When Mo substituting for Sc in ScZrN2 (space group P4/mmm) (1 in 8) is calculated with DFT (PBEsol), the density of states within about 0.4 eV of the Fermi level is 0.273 states/eV per atom.

We ran HSE06 hybrid DFT on Nb4CuSi (space group P4/mcc) and found that its density of states within about 0.4 eV of the Fermi level is 0.673 states/eV per atom.

When a neutral Fe vacancy in NbFe4Pd (space group F-43m) (24-atom cell) is calculated with r2SCAN+rVV10, the density of states within about 0.4 eV of the Fermi level is 0.731 states/eV per atom, the spin polarisation near the Fermi level is -45.17 %, the net spin moment of the cell is 34.12 μB and the largest spin moment on one atom is 2.770 μB.

We ran DFT (PBEsol) on IrCoTi<sub>2</sub>Ge<sub>2</sub> (space group Pmc2<sub>1</sub>, #26) and found that its density of states within about 0.4 eV of the Fermi level is 0.743 states/eV per atom and its energy of mixing from TiIrGe and TiCoGe in the Pnma structure is 3.358 meV/atom.

We ran HSE06 hybrid DFT on a Pt substitutional on Au (PtAu) in GaAu (space group Pnma, #62) (site fraction 1/16) and found that its density of states within about 0.4 eV of the Fermi level is 0.216 states/eV per atom.

When an Ag substitutional on Cr (AgCr) in L12 Pt<sub>3</sub>Cr (space group Pm-3m, #221) (site fraction 1/8) is calculated with BLYP, the density of states within about 0.4 eV of the Fermi level is 1.155 states/eV per atom, the spin polarisation near the Fermi level is 49.07 % and the largest spin moment on one atom is 2.938 μB.

When a Fe substitutional on As (FeAs) in Cu<sub>3</sub>AsS<sub>4</sub> (space group Pmn2<sub>1</sub>, #31) (site fraction 1/4) is calculated with optPBE-vdW, the density of states within about 0.4 eV of the Fermi level is 0.303 states/eV per atom, the spin polarisation near the Fermi level is 17.74 %, the net spin moment of the cell is 3.002 μB and the largest spin moment on one atom is 2.521 μB.

We ran DFT (PBEsol) on a neutral missing Zn atom (VZn) (next to 2 Ni and 7 Zn) in Zn<sub>6</sub>Ni (space group Cmcm, #63) (28-site supercell) and found that its density of states within about 0.4 eV of the Fermi level is 0.316 states/eV per atom.

When BiAgYb (space group P6<sub>3</sub>mc, #186) is calculated with HSE12 (remark: doubtful), the density of states within about 0.4 eV of the Fermi level is 0.033 states/eV per atom.

When a neutral missing N atom (VN) (next to 1 P) in Ni<sub>2</sub>La<sub>3</sub>N<sub>3</sub>P<sub>2</sub> (space group I4/mmm, #139) (50-site supercell) is calculated with r2SCAN+rVV10, the density of states within about 0.4 eV of the Fermi level is 0.281 states/eV per atom.

When a neutral missing Au atom (VAu) in ZnAu<sub>2</sub>Pt (space group P4/mmm, #123) (32-site supercell) is calculated with r2SCAN meta-GGA, the density of states within about 0.4 eV of the Fermi level is 0.202 states/eV per atom.

When neutral Sn on the In site (SnIn) in Rh<sub>6</sub>In<sub>3</sub>B<sub>2</sub>Sn<sub>2</sub> (space group P-62m, #189) (26-site supercell) is calculated with optB88-vdW, the density of states within about 0.4 eV of the Fermi level is 0.327 states/eV per atom.

When ordered B<sub>3</sub>Al<sub>0.5</sub>In<sub>0.5</sub>Sb<sub>3</sub>As (space group Fmm2, #42) is calculated with optPBE-vdW, the density of states within about 0.4 eV of the Fermi level is 0.114 states/eV per atom and the energy of mixing from B3AlSb3As and B3InSb3As in the Pmm2 structure is 4.973 meV/atom.

We ran DFT (PBEsol) on Ga<sub>2</sub>Ti<sub>6</sub>N (space group P4/mmm, #123) and found that its density of states within about 0.4 eV of the Fermi level is 1.059 states/eV per atom.

When Ti2S3Se (space group Pm) is calculated with r2SCAN+D3(BJ), the density of states within about 0.4 eV of the Fermi level is 0.196 states/eV per atom.

When ordered ScTiNi<sub>4</sub>Al<sub>1.5</sub>Ga<sub>0.5</sub> (space group Cm, #8) is calculated with r2SCAN meta-GGA, the density of states within about 0.4 eV of the Fermi level is 0.683 states/eV per atom and the energy of mixing from ScTiNi4Al2 and ScTiNi4Ga2 in the P-6m2 structure is -0.416 meV/atom.

When CdBeSi<sub>2</sub>P<sub>4</sub> (space group Ama2, #40) is calculated with MVS, the density of states within about 0.4 eV of the Fermi level is 0.083 states/eV per atom.

We ran GAM on Zn<sub>2</sub>Au<sub>4</sub>Ce (space group I4/mmm, #139) and found that its density of states within about 0.4 eV of the Fermi level is 1.446 states/eV per atom, its spin polarisation near the Fermi level is 71.39 % and its largest spin moment on one atom is 1.117 μB.

We ran DFT (PBEsol) on ZnAuPtPd (space group I4/mmm, #139) and found that its density of states within about 0.4 eV of the Fermi level is 0.382 states/eV per atom and its energy of mixing from Pd2AuZn and Pt2AuZn in the P4/mmm structure is -4.320 meV/atom.

We ran optB86b-vdW on Mo substituting for Ti in C49 TiSi2 (space group Cmcm) (25% Mo) and found that its density of states within about 0.4 eV of the Fermi level is 0.420 states/eV per atom.

When blue gold (In<sub>2</sub>Au) is calculated with HSEsol, the density of states within about 0.4 eV of the Fermi level is 0.303 states/eV per atom.

When L12 Pt<sub>3</sub>Mn (space group Pm-3m, #221) is calculated with DFT-LDA, the density of states within about 0.4 eV of the Fermi level is 0.873 states/eV per atom, the spin polarisation near the Fermi level is 43.20 %, the largest spin moment on one atom is 3.643 μB, the magnetocrystalline anisotropy (positive for an easy axis) is 0.000 meV/atom, the magnetocrystalline anisotropy per volume (positive for an easy axis) is 0.000 MJ/m³ and the orbital moment of the most magnetic element is 0.029 μB. Experiment gives Pt3Mn (Pm-3m) an ordered moment of 3.64 μB (Cu3Au type, for Mn).

We ran DFT (PBEsol) on BiAg<sub>3</sub>S<sub>2</sub>Se<sub>2</sub> (space group P1, #1) and found that its density of states within about 0.4 eV of the Fermi level is 0.586 states/eV per atom.

We ran HSE06 hybrid DFT on a Sc substitutional on Ni (ScNi) in rhombohedral perovskite NiLaO<sub>3</sub> (site fraction 1/8) (remark: doubtful: the cell isn't fully relaxed) and found that its density of states within about 0.4 eV of the Fermi level is 0.085 states/eV per atom, its spin polarisation near the Fermi level is 100 %, its net spin moment of the cell is 7 μB and its largest spin moment on one atom is 1.544 μB.